We ran r2SCAN on the (11-22) surface of ScFe3Si2 (space group P6/mmm) and found that its surface energy γ is 2.39 J m⁻².

We ran HSE06 on In5Sb3S3 (space group Pmm2) and found that its calculated E_gap is 0.44 eV.